First-principles data

formula  space group  functional  result
AgInSn<sub>2</sub>Se<sub>6</sub>  #15  r2SCAN+rVV10  occupied Sn 5s band centre relative to the VBM -8.25 eV; tin 5p occupation number per atom 2.0; selenium 4p occupation number per atom 4.5; occupied Se 4p band centre relative to the VBM -2.61 eV
LiSr6Ru2O12  C2/m  r²SCAN  magnetic moment 0.00 μB/atom